Computed values

Compound & Space group & Method & Result \\
\hline
ZrTi$_{2}$Ni$_{4}$Sb$_{4}$ & I$\bar{4}$2m, #121 & DFT (r2SCAN) & computed least direct gap with spin-orbit coupling 1.13 eV \\
KNaPuBr$_{6}$ & P$\bar{3}$1c, #163 & r2SCAN+rVV10 & site moments (Pu) 4.01 μB; site moments (Br) -0.03 μB \\